Computed values

Y5Th2Ir6 [I4/mmm] by r2SCAN => energy of formation -0.78 eV per atom
Ge6Ir4Te3Se3 [No. 148] by r2SCAN+rVV10 => volume 21.3 Å³ per atom
Nb3SnO6 [No. 173] by r2SCAN => volume 14.0 Å³ per atom
TaTi2C3(001) surface [No. 65], slab: large by learned potential, on a structure that it relaxed and DFT didn't => adsorption energy of H by a learned potential, on a structure that it relaxed and DFT didn't -0.29 eV
BeF2(110) surface [No. 12] by r2SCAN+rVV10 => surface energy 0.17 J/m²
K4H3N7O21 [No. 1] by r2SCAN+rVV10 => volume 13.3 Å³ per atom
TiZrN2 [No. 123] by r2SCAN => density 6.35 g/cm³, energy above competing phases 87 meV/atom, cohesive energy 6.85 eV/atom, states at Fermi level 0.41 per eV per atom
BaSr2As2 [P-3m1], (0001) surface by r2SCAN => adsorption energy of whole NH3 in r2SCAN -0.62 eV